First-principles data

compound & symmetry & case & method & calculated widest gap near the Fermi level [eV] & calculated gap between filled and empty levels [eV] & expt. \\
\hline
ZnMg$_2$S$_3$ & #164 & - & LDA & 1.415 & 1.415 & - \\
SiO$_2$ & #46 & neutral vacant O site (Vac$_\text{O}$) (site 3 of 3), 36-site supercell & PBEsol & 5.330 & 5.330 & undoped SiO2 (phase not stated): band gap = 9.0 eV (indirect) \\
Bi$_3$SbTe$_6$ & #1 & - & HSE06@PBE & 0.738 & 0.738 & - \\
3C-SiC & #216 & In atom occupying a Si lattice site (In$_\text{Si}$), 1/16 substitution & PBE & 1.353 & 0.000 & undoped SiC (3C, F-43m): band gap = 2.2 eV (bulk) \\